Simulation summary

[r2SCAN meta-GGA] Sc5Cu3S4 (R-3m, No. 166): mean voltage with Li down to 0.05 V = 0.25 V, capacity for Li down to 0.05 V = 394 mAh/g, change of volume with Li down to 0.05 V = 62 %
[r2SCAN+rVV10] ZrSc2S4 (Cmmm, No. 65): mean voltage with Li down to 0.05 V = 0.41 V, capacity for Li down to 0.05 V = 693 mAh/g, change of volume with Li down to 0.05 V = 85 %
[r2SCAN meta-GGA] Ti2ZrCu4O8 (P2/m, No. 10): mean voltage with Li down to 0.05 V = 1.01 V, capacity for Li down to 0.05 V = 673 mAh/g, change of volume with Li down to 0.05 V = 46 %
[r2SCAN meta-GGA] MoTa2O8 (Cm, No. 8): mean voltage with Li down to 0.05 V = 1.12 V, capacity for Li down to 0.05 V = 732 mAh/g, change of volume with Li down to 0.05 V = 59 %
[r2SCAN+rVV10] ZrS3 (P21/m, No. 11): mean voltage with Li down to 0.05 V = 1.31 V, capacity for Li down to 0.05 V = 858 mAh/g, change of volume with Li down to 0.05 V = 91 %
[r2SCAN meta-GGA] Ti3Cu4O8 (P2/c, No. 13): mean voltage with Li down to 0.05 V = 0.97 V, capacity for Li down to 0.05 V = 816 mAh/g, change of volume with Li down to 0.05 V = 60 %
[r2SCAN meta-GGA] FeCu6O8 (Fm-3m, No. 225): mean voltage with Li down to 0.05 V = 1.81 V, capacity for Li down to 0.05 V = 901 mAh/g, change of volume with Li down to 0.05 V = 75 %